Calculated properties

Compound  Space group  System  Method  Remark  Result
VNbO4  C2/c  vanadium-site Pb, substitution level 1/4  r2SCAN+rVV10  -  total magnetic moment per cell 5 μB; max. atomic spin moment ms 1.559 μB
Ca2FeIrO6  C2/m  neutral Fe vacancy, simulation box of 40 atoms  HISS  not the ground state  total magnetic moment per cell 26 μB; max. atomic spin moment ms 4.210 μB
Li6AsSb  P-6m2  neutral Li vacancy (next to 3 Sb), simulation box of 24 atoms  Hartree-Fock  doubtful  total magnetic moment per cell 0.000 μB; max. atomic spin moment ms 0.000 μB
Cd2HgS3  P1  Cd-site Cu (site 2 of 3), substitution level 1/12  PBEsol  doubtful  total magnetic moment per cell 0.321 μB; max. atomic spin moment ms 0.095 μB
HgMnO3  R-3  neutral interstitial Mn, simulation box of 30 atoms  r2SCAN  doubtful: the moment doesn't fit the electron count, so bands are partly filled on this k-mesh  total magnetic moment per cell 3.251 μB; max. atomic spin moment ms 4.169 μB
YScN2  R-3m  neutral Y vacancy, simulation box of 28 atoms  PBEsol+SOC  doubtful: the moment doesn't fit the electron count, so bands are partly filled on this k-mesh  total magnetic moment per cell 1.431 μB; max. atomic spin moment ms 0.147 μB; maximum absolute m_orb over all atomic sites 0.000 μB
FeTeO3F  P2_1/c  neutral O vacancy (site 3 of 3), simulation box of 48 atoms  r2SCAN  not the ground state  total magnetic moment per cell 38 μB; max. atomic spin moment ms 4.054 μB
LTO La2NiO4  -  La-site Ba, 12.5% Ba substitution  HSE06  -  total magnetic moment per cell 7 μB; max. atomic spin moment ms 1.604 μB
CoS  P-3m1  Co-site Bi, substitution level 1/18  PBEsol  doubtful: two programs disagree under PBEsol  total magnetic moment per cell 0.937 μB
LiBaOH  P4/nmm  neutral H vacancy, simulation box of 32 atoms  LDA  -  total magnetic moment per cell 1 μB; max. atomic spin moment ms 0.019 μB
Mg2CuGaS4  I-42m  Cu-site Pt, substitution level 1/5  WC  -  total magnetic moment per cell 1 μB; max. atomic spin moment ms 0.465 μB
Mg3BN3  P4/mmm  neutral Mg vacancy (4-fold site), simulation box of 56 atoms  PBEsol  doubtful: the moment doesn't fit the electron count, so bands are partly filled on this k-mesh  total magnetic moment per cell 1.778 μB; max. atomic spin moment ms 0.251 μB
2H-ScCuO2  P6_3/mmc  Sc-site vanadium, substitution level 1/8  r2SCAN+rVV10  -  total magnetic moment per cell 2 μB
BaCrSeO6  C2  neutral Cu interstitial, 27-atom cell  MS0  doubtful  total magnetic moment per cell 7 μB; max. atomic spin moment ms 2.764 μB
Pb3O4  P4_2/mbc  Pb-site Bi (6-fold site), substitution level 1/12  PBEsol  -  total magnetic moment per cell 0.926 μB; max. atomic spin moment ms 0.129 μB
Al4PAsSb2  R3m  neutral Al antisite on the Sb site (site 2 of 2), simulation box of 32 atoms  WC  doubtful  total magnetic moment per cell 0.000 μB
CaCr2HfO6  R3  neutral Cr vacancy (site 2 of 2), 40-atom cell  TM  -  total magnetic moment per cell 0.000 μB; max. atomic spin moment ms 2.664 μB
Cs2MoF6  P-3m1  Cs-site Rb, substitution level 1/6  revPBE0  -  total magnetic moment per cell 6 μB; max. atomic spin moment ms 1.277 μB
OsO2Cl2  -  Cl-site F in a sheet, substitution level 1/8  LDA  doubtful  total magnetic moment per cell 0.001 μB; max. atomic spin moment ms 0.002 μB
Zr3GeO8  I-42m  Zr-site Mn (8-fold site), substitution level 1/6  PBEsol+U  -  total magnetic moment per cell 3 μB; max. atomic spin moment ms 3.375 μB
CsMgBr3  P6_3/mmc  neutral interstitial Br, simulation box of 30 atoms  r2SCAN  -  total magnetic moment per cell 1 μB; max. atomic spin moment ms 0.366 μB
Ag2Cr2O7  C2/m  Pb substituting for Ag, 1 in 6  PBEsol+U  -  total magnetic moment per cell 1 μB; max. atomic spin moment ms 0.563 μB
Al6P2As3Sb  P3m1  As-site Sn (site 3 of 3), substitution level 1/9  r2SCAN  doubtful  total magnetic moment per cell 0.250 μB; max. atomic spin moment ms 0.037 μB
chalcopyrite AgAlS2  I-42d  Sb substituting for S, 1 in 16  vdW-DF-C09  -  total magnetic moment per cell 1 μB; max. atomic spin moment ms 0.464 μB
FrNiBr3  P6_3/mmc  neutral Ni antisite on the Br site, simulation box of 30 atoms  HLE16  -  total magnetic moment per cell 11 μB; max. atomic spin moment ms 1.276 μB
c-Zr3N4  I-43d  Ni substituting for Zr, 1 in 12  PBEsol+U  doubtful  total magnetic moment per cell 0.000 μB
LiZrCoGe  F-43m  neutral Ge antisite on the Li site, simulation box of 32 atoms  TM  -  total magnetic moment per cell 1 μB; max. atomic spin moment ms 0.158 μB
M-type GdTaO4  C2/c  Hf substituting for Gd, 1 in 4  r2SCAN  -  total magnetic moment per cell 20 μB; max. atomic spin moment ms 6.916 μB
MgV4S8  F-43m  S-site Te (4-fold site), substitution level 1/32  optPBE-vdW  doubtful: the moment doesn't fit the electron count, so bands are partly filled on this k-mesh  total magnetic moment per cell 23.5 μB; max. atomic spin moment ms 1.508 μB
Pd3Zn2O8  C2/m  neutral Zn antisite on the Pd site (site 1 of 2), simulation box of 26 atoms  PBEsol  doubtful: the moment doesn't fit the electron count, so bands are partly filled on this k-mesh  total magnetic moment per cell 1.701 μB; max. atomic spin moment ms 0.173 μB
Cr4AgZnS8  F-43m  Cr-site vanadium, 25% V substitution  HSE06  -  total magnetic moment per cell 10 μB; max. atomic spin moment ms 2.912 μB
L12 Ni3In  -  Ni-site Sn, substitution level 1/24  PBEsol  doubtful  total magnetic moment per cell 0.231 μB